Simulation summary

Formula; Space group; Theory; Calculated smallest direct gap from G0W0 with spin-orbit coupling [eV]; Lowest direct bandgap relative to the fundamental bandgap (one-shot GW with spin-orbit interaction) [eV]
Sc2MgSe4 spinel; -; G0W0 from r²SCAN (with r²SCAN's spin-orbit coupling added); 2.64; 0.00
MgZrN2 (magnesium zirconium nitride); I4_1/amd; G0W0 from r²SCAN (with r²SCAN's spin-orbit coupling added); 1.64; 0.00
BaGa2As2; P21/c; G0W0 from r²SCAN (with r²SCAN's spin-orbit coupling added); 1.96; 0.15
InP (indium phosphide); -; G0W0 from r²SCAN (with r²SCAN's spin-orbit coupling added); 1.60; 0.00
YWN3 (yttrium tungsten nitride); C2/c; G0W0 from r²SCAN (with r²SCAN's spin-orbit coupling added); 3.62; 0.15
ZrGe2O6; P4_2/mnm; G0W0 from r²SCAN (with r²SCAN's spin-orbit coupling added); 5.01; 0.00
CdGeI4; C2/m; G0W0 from r²SCAN (with r²SCAN's spin-orbit coupling added); 3.17; 0.25
Sc2TeO6; P321; G0W0 from r²SCAN (with r²SCAN's spin-orbit coupling added); 5.87; 0.13
Zn5TeSe4; R3m; G0W0 from r²SCAN (with r²SCAN's spin-orbit coupling added); 1.51; 0.00
Mg2GeSiN4; Pmn2_1; G0W0 from r²SCAN (with r²SCAN's spin-orbit coupling added); 4.56; 0.00
W3MoSe8 (tungsten molybdenum selenide); P-6m2; G0W0 from r²SCAN (with r²SCAN's spin-orbit coupling added); 1.50; 0.18
Bi2SiO5; Cmc2_1; G0W0 from r²SCAN (with r²SCAN's spin-orbit coupling added); 4.23; 0.04
Ga2MoO6 (gallium molybdenum oxide); P4_2/mnm; G0W0 from r²SCAN (with r²SCAN's spin-orbit coupling added); 2.03; 0.00
GeI2Cl; C2/m; G0W0 from r²SCAN (with r²SCAN's spin-orbit coupling added); 3.96; 0.08
KLiSi2O5; P21; G0W0 from r²SCAN; 8.62; 0.09
ZnIn2SnO6; R3; G0W0 from r²SCAN (with r²SCAN's spin-orbit coupling added); 3.37; 0.05
CdAg2SiTeS3; Cm; G0W0 from r²SCAN (with r²SCAN's spin-orbit coupling added); 1.85; 0.18
chalcopyrite MgSiP2; I-42d; G0W0 from r²SCAN; 2.34; 0.00
spinel Ga2ZnO4; Fd-3m; G0W0 from r²SCAN (with r²SCAN's spin-orbit coupling added); 5.25; 0.25
CdZn2O3 (cadmium zinc oxide); Cmc2_1; G0W0 from r²SCAN (with r²SCAN's spin-orbit coupling added); 1.96; 0.00
Zn3Ta2O8; C2/c; G0W0 from r²SCAN (with r²SCAN's spin-orbit coupling added); 5.85; 0.05
Ge2Te3; P1; G0W0 from r²SCAN (with r²SCAN's spin-orbit coupling added); 2.03; 0.06
NbSnSrNaO6; F-43m; G0W0 from r²SCAN (with r²SCAN's spin-orbit coupling added); 5.48; 0.00
Zn2SiSe4; I-42m; G0W0 from r²SCAN (with r²SCAN's spin-orbit coupling added); 3.56; 0.02